Simulation summary

According to r²SCAN+rVV10, the etch step (*Ge)GeF3 + F2(g) → *GeF + GeF4(g) (F2 breaking the last Ge-Ge back bond; once the site has reacted with 2 F2) on Ge(100)(2×1) with two F atoms per dimer (one on each Ge) (1.28 nm² cell) (remark: may include the relief of strain in an etched pit) has a Δμ_⊥ per cell (outward positive, post-step minus pre-step surface, any gas product gone) of 0.11 e Å.